Co3V2O8 in P-1 was studied in CHGNet 0.3.0 (machine-learned potential), where its min. optical phonon freq. at Γ (imag. as negative) equals 47.57 cm^-1. Within PET-MAD-S 1.6 (machine-learned potential), FeSi-type RuSi in P213 is found to have a min. optical phonon freq. at Γ (imag. as negative) of 134.8 cm^-1.